DFT results

[r²SCAN] tetragonal MgGa2SnAs4(102) (I-42m, #121): molecular NH3 adsorption energy (DFT, r2SCAN) = -1.25 eV
[r²SCAN+rVV10] monoclinic Tb5SiSe5 (C2/m, #12): crystal density = 7.02 g/cc, E_hull (compound itself excluded from the hull) = -13 meV/atom, electronic density of states at the Fermi level N(EF) = 0.19 per eV per atom
[r²SCAN] tetragonal PuPd8(101) (I4/mmm, #139): work function = 4.6 eV
[evGW0 from r²SCAN] rhombohedral TeS2 (tellurium disulfide) (R-3m, #166): smallest direct gap from eigenvalue self-consistent GW0 = 0.80 eV
[r²SCAN] cubic Mg6MnO8 (Fm-3m, #225): crystal density = 3.73 g/cc, E_hull (compound itself excluded from the hull) = -13 meV/atom, cohesive energy = 5.24 eV/atom
[r²SCAN] tetragonal Dy5Hg2Sn (I4/mcm, #140): ΔHf = -0.6 eV/atom
[r²SCAN] tetragonal Fe13Ir3 (P4/mmm, #123): crystal density = 10.85 g/cc, E_hull (compound itself excluded from the hull) = -3 meV/atom, cohesive energy = 5.26 eV/atom, electronic density of states at the Fermi level N(EF) = 0.42 per eV per atom
[r²SCAN] hexagonal Ce5Si3(10-12) (P6_3/mcm, #193): surface energy σ = 1.0 J/m²
[r²SCAN+rVV10] triclinic Ag4Cd3Sn2Se9 (P1, #1), no spin: crystal density = 5.72 g/cc, cohesive energy = 3.06 eV/atom, electronic density of states at the Fermi level N(EF) = 0.005 per eV per atom
[r²SCAN] orthorhombic PuCu4Ga (Cmmm, #65) (remark: the magnetic order is undecided): total magnetic moment per atom = 0.9 μB/atom
[r²SCAN] tetragonal Hf2MoSi2(111) (P4/mbm, #127): work function = 4.3 eV
[r²SCAN] C15 NpNi2: total magnetic moment per atom = 0.0 μB/atom [expt.: saturation moment per atom = 0.333 μB (cubic Laves phase (MgCu2 type), magnetization)]
[r²SCAN] Nb9Mn2Ge8 (Pnma): total magnetic moment per atom = 0.0 μB/atom
[HSE06 with spin-orbit coupling] orthorhombic ordered CdTe0.75Se0.25 (Pmm2, #25): HSE06 band gap including spin-orbit coupling = 1.15 eV, spin splitting at the top of the valence band with the HSE06 hybrid functional = 0.000 meV, VBM k-linear spin-splitting strength (HSE06+SOC) = 0.05 eV Å, Rashba-like share of the spin pattern at the top of the valence band (HSE06 hybrid functional) = 1 %, fraction of the valence-band-edge spin texture along a single axis (HSE06) = 58 %, overall weight of one spin axis in the VB-edge spin texture with the HSE06 hybrid functional = 58 %
[HSE] BaGa2SiS6 (P1): computed VBM–CBM gap = 3.9 eV [expt.: BaGa2SiS6 (trigonal, R3): band gap = 3.75 eV]
[GGA-PBEsol] orthorhombic MgAlSi (Pnma, #62): bulk modulus B = 71 GPa
[r²SCAN+rVV10] tetragonal Hg4MnTe4S (I-4, #82): modulus of elasticity in shear = 13 GPa, Young's modulus of elasticity = 36 GPa
[r²SCAN] Cu48GaSn15 (Fmm2): modulus of elasticity in shear = 46 GPa, Young's modulus of elasticity = 123 GPa
[r²SCAN+rVV10] tetragonal Na2SrSnSe4(110) (I-42m, #121), atoms: as cut: ionization energy (IE) calculated with a semilocal XC functional = 3.69 eV, EA (semi-local DFT) = 1.27 eV
[r²SCAN+rVV10] tetragonal Ti6ON2(210) (P4_2/mnm, #136): work function = 4.0 eV
[r²SCAN] orthorhombic LaCu3Al2 (Cmmm, #65): average formation energy E_f for a vacancy set = 1.48 eV
[r²SCAN+rVV10] CaRh2 (Fd-3m): crystal density = 7.82 g/cc, E_hull (compound itself excluded from the hull) = 6 meV/atom, cohesive energy = 5.02 eV/atom, electronic density of states at the Fermi level N(EF) = 0.84 per eV per atom
[r²SCAN] monoclinic Hf6CN5 (C2/m, #12): bulk modulus B = 273 GPa
[r²SCAN+rVV10] rhombohedral In2BiTe (R-3m, #166): elongation of the crystal's equilibrium form = 1, ECS flatness = 1.01, weighted surface energy γ̄ (Wulff shape) = 0.41 J/m², formation energy of a 5 nm nanoparticle = -0.086 eV/atom
[r²SCAN] monoclinic Zr9O2N4 (C2/m, #12): total magnetic moment per atom = 0.0 μB/atom
[r²SCAN+rVV10] monoclinic ordered Hf2.5Zr0.5N2(001) (C2/m, #12): surface energy σ = 2.6 J/m²
[HSE] lanthanum stannate pyrochlore: computed min. direct gap = 4.48 eV [expt.: band gap = 4.5 eV (pyrochlore)]
[r²SCAN+rVV10] orthorhombic GdSb2 (Cmce, #64): computed VBM–CBM gap = 0.0 eV
[the study of doping limits (r²SCAN+rVV10, against HSE06's band edges)] rhombohedral CdAlSbS (R3m, #160): p-type doping limit relative to the valence band maximum = 0.19 eV
[r²SCAN+rVV10] rhombohedral ScIn3S6 (R3, #146): crystal density = 4.43 g/cc, E_hull (compound itself excluded from the hull) = 28 meV/atom, cohesive energy = 4.15 eV/atom
[DD-r²SCANH with spin-orbit coupling] Cs3Ca2Br7 (I4/mmm): DD-r2SCANH minimum direct gap minus fundamental gap = 0.10 eV
[r²SCAN+rVV10] orthorhombic BaTiO3 (barium titanium oxide) (Amm2, #38), (100) slab (remark: from the mean of two faces 3.6 eV apart; about 1.4 eV more on a face of like energy): EA (semi-local DFT) = 2.40 eV, ionization energy (IE) calculated with a semilocal XC functional = 4.97 eV [expt.: BaTiO3 (phase not stated): electron affinity = 3.82 eV (conduction band minimum relative to vacuum)]